Computed values

Within GW (G0W0 from r²SCAN), NaInGeO4 in I-4 is found to have a calculated smallest direct gap of 5.066 eV. Within SevenNet-0 (machine-learned potential), intermetallic MgYPdAg in #216 is found to have a lowest optical phonon frequency at Γ (imaginary shown as negative) of 56.83 1/cm. Fr5CuO2Po in P4/mmm was studied in DFT-PBEsol, where its lowest optical phonon frequency at Γ (imaginary shown as negative) equals 25.75 1/cm. aluminum antimonide (AlSb) in #194 ((0001) in-plane biaxial strain of +1%) was studied in HSEsol, where its calculated E_gap equals 0.0 eV. Measurements on unstrained AlSb (zincblende, F-43m) find a band gap of 1.58 eV (300 K). O₇Sb₂Te₂ in #12 was studied in DD-r²SCANH+SOC, where its calculated E_gap equals 4.5 eV. Ge₂Se₆Sn in #12 (in the unit cell of SnPt₂Se₆) was studied in r²SCAN+rVV10, where its density of states within about 0.2 eV of the Fermi energy equals 0.239 states/eV per atom. intermetallic Ag₃Cu in #221 was studied in rev-vdW-DF2, where its density of states within about 0.2 eV of the Fermi energy equals 0.267 states/eV per atom. YHfNbO6 in P-31c was studied in DFT-PBEsol, where its atomic volume equals 13 Å3/atom. Within SevenNet-l3i5 (machine-learned potential), Al₂AsO₈P in #65 is found to have a lowest optical phonon frequency at Γ (imaginary shown as negative) of 186.4 1/cm. As₅Ga₆Sb in #156 was studied in GFN1-xTB (tight binding), where its c44 equals 22.01 GPa, its Hill-averaged Poisson ratio equals 0.303, its Vickers hardness (empirical model) equals 3.854 GPa, its vL (polycrystal) equals 4.214 km/s, its polycrystalline shear wave velocity equals 2.241 km/s and its elastic Debye temperature θD equals 255.3 K. Within EAM (force field), intermetallic ZrTiPd in #129 (remark: doubtful: it relaxed to a cell whose proportions differ from the given one's by over 8%) is found to have a Voigt–Reuss–Hill shear modulus of 27.29 GPa, a Hill-averaged Young's modulus of 76.61 GPa, a c11 of 138.6 GPa, a c12 of 129.3 GPa, a c13 of 128.4 GPa and a c33 of 142.2 GPa. Within PET-MAD-S 1.6 (machine-learned potential), SrMgAg2In2 in P-3m1 is found to have an enthalpy of formation of -0.3 eV per atom. Si₂Te in #63 was studied in DFT (LDA) (remark: without LO-TO splitting), where its top zone-centre optical mode equals 496 1/cm. gold aluminum sulfide (AuAlS₂) in #156 was studied in DFT (LDA), where its atomic volume equals 17 Å3/atom. intermetallic RuNi₈ in #139 was studied in PBEsol+SOC, where its density of states within about 0.2 eV of the Fermi energy equals 1.471 states/eV per atom, its largest local magnetic moment (spin contribution) equals 1.040 μB and its maximum absolute site-resolved orbital moment m_orb equals 0.041 μB. Within SCAN+rVV10, silver gold aluminum oxide (AgAuAl₂O₄) in #187 (1/1 superlattice) is found to have a hole effective mass mh* harmonically averaged over directions of 0.392 m_e. Within DFT-PBEsol, zinc indium selenide (ZnIn₂Se₄) in #111 is found to have a lowest optical phonon frequency at Γ (imaginary shown as negative) of 53.39 1/cm. Within mBEEF, YHfNO2 in I212121 is found to have a hole effective mass mh* harmonically averaged over directions of 0.997 m_e. Within DFT-r2SCAN, intermetallic TaTi₂Mo₉ in #71 is found to have a density of 9.998 g/cc, a mean nearest-neighbour (NN) spacing of 2.705 angstrom, an a of 4.449 angstrom, a lattice parameter b of 8.965 angstrom, a c-axis lattice parameter of 9.496 angstrom and an average nearest-neighbor distance around Ti (CN = 14) of 2.917 angstrom. Within GFN1-xTB (tight binding), As₄Ga₅N in #119 is found to have an incompressibility of 62 GPa. Within DFT-PBEsol, Ge₂Pt₆Si in #189 is found to have an atomic volume of 15 Å3/atom. Within DFT-r2SCAN, Pd5Cu in P-62m (remark: doubtful) is found to have a density of states within about 0.2 eV of the Fermi energy of 1.798 states/eV per atom. HfS₅SeSn₂ in #8 (-4.5% [001] uniaxial strain) was studied in PET-MAD-S 1.6+D3(BJ) (machine-learned potential), where its lowest optical phonon frequency at Γ (imaginary shown as negative) equals 45.07 1/cm. Within DFT-HSE06, CaGa₂S₃Se in #1 is found to have an atomic volume of 25 Å3/atom.